r²SCAN+rVV10 gives Fr$_{3}$TlO$_{2}$ (P2$_{1}$/m) a ⟨q$_{Bader}$⟩(Fr) of 0.76 e, a ⟨q$_{Bader}$⟩(Tl) of 0.36 e and a ⟨q$_{Bader}$⟩(O) of -1.32 e.
DFT (r2SCAN) gives LaYPd4Si4 (P4/mmm) a ⟨q$_{Bader}$⟩(La) of 1.57 e, a ⟨q$_{Bader}$⟩(Y) of 1.80 e, a ⟨q$_{Bader}$⟩(Pd) of -0.81 e and a ⟨q$_{Bader}$⟩(Si) of -0.03 e.
r²SCAN+rVV10 gives Ca$_{3}$GeCl$_{8}$ (R-3m) a ⟨q$_{Bader}$⟩(Ca) of 1.60 e, a ⟨q$_{Bader}$⟩(Ge) of 1.19 e and a ⟨q$_{Bader}$⟩(Cl) of -0.75 e.
r²SCAN+U+rVV10 gives ScInVCl$_{6}$ (P-31c) a ⟨q$_{Bader}$⟩(Sc) of 2.01 e, a ⟨q$_{Bader}$⟩(In) of 0.86 e, a ⟨q$_{Bader}$⟩(V) of 1.45 e and a ⟨q$_{Bader}$⟩(Cl) of -0.72 e.
DFT (r2SCAN) predicts that Zr$_{2}$Pt$_{2}$Zn (P4/mbm) has a ⟨q$_{Bader}$⟩(Zr) of 1.77 e, a ⟨q$_{Bader}$⟩(Pt) of -1.73 e and a ⟨q$_{Bader}$⟩(Zn) of -0.07 e.
DFT (r2SCAN) predicts that Cu3Al (Pmmm) has a ⟨q$_{Bader}$⟩(Cu) of -0.50 e and a ⟨q$_{Bader}$⟩(Al) of 1.51 e.
DFT (r2SCAN) gives TaCuGe (Pnma) a ⟨q$_{Bader}$⟩(Ta) of 1.06 e, a ⟨q$_{Bader}$⟩(Cu) of -0.26 e and a ⟨q$_{Bader}$⟩(Ge) of -0.80 e.
r²SCAN+U gives Mn$_{3}$Sn$_{2}$V(PO$_{4}$)$_{6}$ (R3) a ⟨q$_{Bader}$⟩(Mn) of 1.81 e, a ⟨q$_{Bader}$⟩(Sn) of 2.15 e, a ⟨q$_{Bader}$⟩(V) of 2.33 e, a ⟨q$_{Bader}$⟩(P) of 3.89 e and a ⟨q$_{Bader}$⟩(O) of -1.48 e.
DFT (r2SCAN) gives KLiSi$_{2}$O$_{5}$ (P2$_{1}$) a ⟨q$_{Bader}$⟩(K) of 0.88 e, a ⟨q$_{Bader}$⟩(Li) of 0.90 e, a ⟨q$_{Bader}$⟩(Si) of 3.32 e and a ⟨q$_{Bader}$⟩(O) of -1.69 e.
r²SCAN+rVV10 predicts that SrCoGe (P4/nmm) has a ⟨q$_{Bader}$⟩(Sr) of 1.16 e, a ⟨q$_{Bader}$⟩(Co) of -0.13 e and a ⟨q$_{Bader}$⟩(Ge) of -1.03 e.
DFT (r2SCAN) predicts that Sc$_{6}$In$_{5}$Al (Cmmm) has a ⟨q$_{Bader}$⟩(Sc) of 1.26 e, a ⟨q$_{Bader}$⟩(In) of -1.30 e and a ⟨q$_{Bader}$⟩(Al) of -1.03 e.
DFT (r2SCAN) predicts that Ba$_{2}$Au$_{4}$ZnSn$_{3}$ (P-4m2) has a ⟨q$_{Bader}$⟩(Ba) of 1.32 e, a ⟨q$_{Bader}$⟩(Au) of -0.97 e, a ⟨q$_{Bader}$⟩(Zn) of 0.32 e and a ⟨q$_{Bader}$⟩(Sn) of 0.31 e.
DFT (r2SCAN) predicts that LaTaON$_{2}$ (Fmmm) has a ⟨q$_{Bader}$⟩(La) of 2.01 e, a ⟨q$_{Bader}$⟩(Ta) of 2.73 e, a ⟨q$_{Bader}$⟩(O) of -1.36 e and a ⟨q$_{Bader}$⟩(N) of -1.70 e.
DFT (r2SCAN) gives Pt$_{2}$AuGa (P4/mmm) a ⟨q$_{Bader}$⟩(Pt) of -0.48 e, a ⟨q$_{Bader}$⟩(Au) of -0.01 e and a ⟨q$_{Bader}$⟩(Ga) of 0.96 e.
r²SCAN+rVV10 predicts that C$_{14}$H$_{18}$O$_{6}$ (P-1) has a ⟨q$_{Bader}$⟩(C) of 0.37 e, a ⟨q$_{Bader}$⟩(H) of 0.12 e and a ⟨q$_{Bader}$⟩(O) of -1.22 e.
r²SCAN+rVV10 predicts that BaPdBi2 (Cmcm) has a ⟨q$_{Bader}$⟩(Ba) of 1.28 e, a ⟨q$_{Bader}$⟩(Pd) of -0.64 e and a ⟨q$_{Bader}$⟩(Bi) of -0.32 e.
DFT (r2SCAN) predicts that PbZnF$_{6}$ (R-3) has a ⟨q$_{Bader}$⟩(Pb) of 2.53 e, a ⟨q$_{Bader}$⟩(Zn) of 1.57 e and a ⟨q$_{Bader}$⟩(F) of -0.68 e.
DFT (r2SCAN) predicts that MgAl2B28 (P1) has a ⟨q$_{Bader}$⟩(Mg) of 1.73 e, a ⟨q$_{Bader}$⟩(Al) of 2.42 e and a ⟨q$_{Bader}$⟩(B) of -0.23 e.
DFT (r2SCAN) gives Ti2Mn2Rh2GeSi (P-4m2) a ⟨q$_{Bader}$⟩(Ti) of 1.38 e, a ⟨q$_{Bader}$⟩(Mn) of -0.11 e, a ⟨q$_{Bader}$⟩(Rh) of -1.19 e, a ⟨q$_{Bader}$⟩(Ge) of -0.19 e and a ⟨q$_{Bader}$⟩(Si) of 0.02 e.
DFT (r2SCAN) gives Ti8VGe2 (C2/m) a ⟨q$_{Bader}$⟩(Ti) of 0.60 e, a ⟨q$_{Bader}$⟩(V) of -0.87 e and a ⟨q$_{Bader}$⟩(Ge) of -1.96 e.
DFT (r2SCAN) gives VRh$_{6}$Pd (P4/mmm) a ⟨q$_{Bader}$⟩(V) of 1.31 e, a ⟨q$_{Bader}$⟩(Rh) of -0.20 e and a ⟨q$_{Bader}$⟩(Pd) of -0.09 e.
r²SCAN+rVV10 predicts that Rb2AcNpSe4 (P2/m) has a ⟨q$_{Bader}$⟩(Rb) of 0.79 e, a ⟨q$_{Bader}$⟩(Ac) of 1.99 e, a ⟨q$_{Bader}$⟩(Np) of 1.82 e and a ⟨q$_{Bader}$⟩(Se) of -1.35 e.
DFT (r2SCAN) gives Rh$_{4}$SnSb (Cmcm) a ⟨q$_{Bader}$⟩(Rh) of -0.37 e, a ⟨q$_{Bader}$⟩(Sn) of 0.86 e and a ⟨q$_{Bader}$⟩(Sb) of 0.64 e.
DFT (r2SCAN) gives Sc$_{2}$Co$_{3}$Pd (P6$_{3}$/mmc) a ⟨q$_{Bader}$⟩(Sc) of 1.51 e, a ⟨q$_{Bader}$⟩(Co) of -0.58 e and a ⟨q$_{Bader}$⟩(Pd) of -1.29 e.